Computed values

Formula, Symmetry, Case, Method, Result
FeCoNi₃Pt₃, C2/m, -, rVV10, DOS near EF (about ±0.4 eV) 1.199 states/eV per atom; spin polarisation in the vicinity of the Fermi level -55.28 %; largest atomic spin magnetic moment 2.958 Bohr magnetons
TaW₃MoN₅, P3m1, -, DFT-r2SCAN, DOS near EF (about ±0.4 eV) 0.442 states/eV per atom
Mg₅Al₉, R3̄m, "neutral Al antisite on the Mg site (Al_Mg) (16-fold site), 56-site supercell", DFT-r2SCAN, DOS near EF (about ±0.4 eV) 0.385 states/eV per atom
BaNiGe, Cmce, -, optPBE-vdW, DOS near EF (about ±0.4 eV) 0.729 states/eV per atom
CaMgCu, P31m, -, DFT-HSE06, DOS near EF (about ±0.4 eV) 0.490 states/eV per atom
MgAu₁₄Al, P4/mmm, -, rMS-RPBEl, DOS near EF (about ±0.4 eV) 0.320 states/eV per atom
SrAuAg, Pnma, -, HISS, DOS near EF (about ±0.4 eV) 0.289 states/eV per atom
CrAl₅, C2/c, "Pb dopant on an Al site (Pb_Al) (next to 9 Al and 3 Cr), 1/30 substitution", DFT-PBEsol, DOS near EF (about ±0.4 eV) 0.411 states/eV per atom; net magnetic moment of the simulation cell (spin only) 0.025 Bohr magnetons
Au6InSn3, Cmc21, "neutral C interstitial, 40-atom cell", DFT-HSE06, DOS near EF (about ±0.4 eV) 0.301 states/eV per atom
Mo₃Al₂C, P4₁32, "Co dopant on a Mo site (Co_Mo), 1/12 substitution", HISS, DOS near EF (about ±0.4 eV) 0.356 states/eV per atom
B2 PdAl, Pm3̄m, "Fe dopant on a Pd site (Fe_Pd), 1/16 substitution", DFT-HSE06, DOS near EF (about ±0.4 eV) 0.291 states/eV per atom; spin polarisation in the vicinity of the Fermi level -3.05 %; net magnetic moment of the simulation cell (spin only) 2.494 Bohr magnetons; largest atomic spin magnetic moment 2.396 Bohr magnetons
Y₂Co₂Ga, P4/mbm, -, HSEsol, DOS near EF (about ±0.4 eV) 0.492 states/eV per atom; spin polarisation in the vicinity of the Fermi level -16.65 %; largest atomic spin magnetic moment 1.612 Bohr magnetons
Zr₆MoAg, C2/m, "Re dopant on a Mo site (Re_Mo), 1/4 substitution", DFT-r2SCAN, DOS near EF (about ±0.4 eV) 0.997 states/eV per atom
CuAl2-type iron digermanide, -, "Re dopant on a Ge site (Re_Ge), 1/16 substitution", DFT-r2SCAN, DOS near EF (about ±0.4 eV) 0.430 states/eV per atom; spin polarisation in the vicinity of the Fermi level -1.76 %; net magnetic moment of the simulation cell (spin only) 14.62 Bohr magnetons; largest atomic spin magnetic moment 2.044 Bohr magnetons
Ca₃CuIn₃Si₂, P31m, "neutral interstitial O atom (Oᵢ), 27-site supercell", DFT-HSE06, DOS near EF (about ±0.4 eV) 0.223 states/eV per atom
Zr₂TaNbTe₈, P3̄m1, -, vdW-DF-C09, DOS near EF (about ±0.4 eV) 0.515 states/eV per atom
Mo₂VReTe₈, Pmm2, "Br dopant on a Te site (Br_Te) (next to 2 Mo and 1 Re), 6.25% Br-doped", MS-PBEl, DOS near EF (about ±0.4 eV) 0.396 states/eV per atom; spin polarisation in the vicinity of the Fermi level -17.14 %; net magnetic moment of the simulation cell (spin only) 2.238 Bohr magnetons; largest atomic spin magnetic moment 1.096 Bohr magnetons
IrIn₃, P4₂/mnm, "Hg dopant on an In site (Hg_In) (2-fold site), 1/24 substitution", DFT-HSE06, DOS near EF (about ±0.4 eV) 0.247 states/eV per atom
Sc₅Al₃, P4/mmm, "neutral vacant Al site (Va_Al) (site 2 of 2), 32-site supercell", r2SCAN+rVV10, DOS near EF (about ±0.4 eV) 0.901 states/eV per atom
Pd₂B, Pnnm, "N dopant on a B site (N_B), 1/8 substitution", HISS, DOS near EF (about ±0.4 eV) 0.188 states/eV per atom
Ir2Zn2Ga, P4/mbm, -, DFT-PBEsol, DOS near EF (about ±0.4 eV) 0.291 states/eV per atom
NbNi₂Al₃, P4/mmm, "neutral vacant Al site (Va_Al) (8-fold site), 24-site supercell", TM, DOS near EF (about ±0.4 eV) 0.520 states/eV per atom
Pd₂Te₃, R3̄m, "neutral native Pd interstitial (Pdᵢ), 35-site supercell", HSE12s, DOS near EF (about ±0.4 eV) 0.454 states/eV per atom
Zr₃V₂Ag, P4/mmm, -, DFT-HSE06, DOS near EF (about ±0.4 eV) 1.035 states/eV per atom
Mo2C, P-31m, -, DFT-PBEsol, DOS near EF (about ±0.4 eV) 0.637 states/eV per atom
In₅Sn₂Bi₅, C2/m, -, DFT-HSE06, DOS near EF (about ±0.4 eV) 0.451 states/eV per atom
rhombohedral LaCuO₃, -, "Hf dopant on a La site (Hf_La), 1/8 substitution", optB88-vdW, DOS near EF (about ±0.4 eV) 0.282 states/eV per atom
WPt₆Zn, P4/mmm, "neutral vacant Zn site (Va_Zn), 32-site supercell", vdW-DF2, DOS near EF (about ±0.4 eV) 0.730 states/eV per atom
Pd2CuSn, Pmmm, "Au substituting for Pd (site 3 of 5), 6.25% Au", r2SCAN+SOC, DOS near EF (about ±0.4 eV) 0.449 states/eV per atom
MnPd₁₂Sb₃, P4/mmm, -, DFT-r2SCAN, DOS near EF (about ±0.4 eV) 0.398 states/eV per atom; spin polarisation in the vicinity of the Fermi level -4.64 %; largest atomic spin magnetic moment 4.200 Bohr magnetons
Ge₁₀Si₅C, P1, "neutral vacant Ge site (Va_Ge) (site 4 of 10), 32-site supercell", DFT-HSE06, DOS near EF (about ±0.4 eV) 0.084 states/eV per atom
full-Heusler MnFe₂Si, -, -, DFT-r2SCAN, DOS near EF (about ±0.4 eV) 0.722 states/eV per atom; spin polarisation in the vicinity of the Fermi level 93.94 %; largest atomic spin magnetic moment 2.828 Bohr magnetons